Simulation summary

Compound  Symmetry  Theory  R(450 nm) [%]  R(550 nm) [%]  R(633 nm) [%]  R(650 nm) [%]
MoW4V  P-3m1  DFT-r2SCAN  54  55  58  59
Ga6Ca5Sr  Cmmm  DFT-r2SCAN  54  63  71  71
YCoRuP2  I-4m2  DFT-r2SCAN  45  49  48  48
SnPt6Ba2P  C2/m  DFT-r2SCAN  48  52  53  53